CH2NH2 adsorbed on Co/Si-terminated CoSi2(110) by rev-vdW-DF2 -> net Bader charge on the adsorbate -0.68 e, work function change on adsorption (one adsorbate per 1.21 nm²) -0.72 eV, highest harmonic wavenumber of the adsorbate 3334 cm-1
one Cu atom on a perfect, vacancy-free 1H-WS2 ML sheet (freestanding) by HSE06+rVV10 on r2SCAN+rVV10 geometries (remark: the same calculation in r2SCAN+rVV10 missed its lab check) -> binding energy (at its deepest site, against the free atom, positive if bound) 0.96 eV, energy relative to the free atom (at the transition state for passing through) 3.66 eV
Mo(CH2CHCHCH2)* → Mo* + CH2CHCHCH2* on the Mo(110) surface by harmonic transition-state theory on r2SCAN+rVV10//rev-vdW-DF2 (remark: the same calculation in rev-vdW-DF2 missed its lab check on barriers) -> log10 of the forward rate constant in s⁻¹ (200 °C) 5.4, log10 of the forward rate constant in s⁻¹ (300 °C) 6.8, log10 of the forward rate constant in s⁻¹ (400 °C) 7.8, log10 of the backward rate constant in s⁻¹ (300 °C, per site at unit coverages) 6.6
elementary step SiBr3I* → SiBr2I* + Br* over the silicon-terminated (021) facet of C49-phase TiSi2 (axis convention a < c < b) by rev-vdW-DF2 -> Si-Br distance in the transition state (breaking bond) 2.57 Å, magnitude of the transition state's imaginary frequency (rigid slab) 40 cm-1, net Bader charge on the adsorbate in the transition state -0.40 e, zero-point correction to the forward barrier -0.01 eV
AlB2 (P6/mmm, #191) by RPBE + Boltzmann transport with electron-phonon scattering (remark: the same calculation in r2SCAN missed its lab check) -> phonon-limited resistivity at 295 K (along a) 4.03 μΩ cm, phonon-limited resistivity at 295 K (along c) 3.57 μΩ cm, phonon-limited resistivity at 295 K (from the conductivity's mean over directions) 3.87 μΩ cm, electron mean free path at 295 K, as ρλ over the phonon-limited resistivity 24.2 nm
atomic F adsorbed on bare amorphous HfO2, adsorbate loading of 0.84 per nm² by ωB97M-V//r2SCAN+rVV10 (remark: not checked against measurements; one small patch, and a learned potential made the glass) -> adsorption energy (negative if bound) -3.14 eV, adsorption energy (against half a free F2 molecule) -2.32 eV
dissociation of adsorbed C2H2 into adsorbed CHC and H on Al/Ni-terminated NiAl(110) with 3.2 preadsorbed I atoms per nm², slab cell with a surface area of 0.94 nm² by r2SCAN+rVV10//rev-vdW-DF2 (remark: not checked against measurements) -> reaction energy (each species adsorbed separately) 0.46 eV
AlN (wurtzite), Mg content 8.33% and Hf content 8.33% of cation sites, (0001) film, biaxial strain ε = +3%, one quasi-random cation arrangement in an Al40Mg4Hf4N48 cell by PBEsol (remark: the same calculation in r2SCAN+rVV10 missed its lab check) -> optical permittivity perpendicular to c 4.96, optical permittivity along c 5.28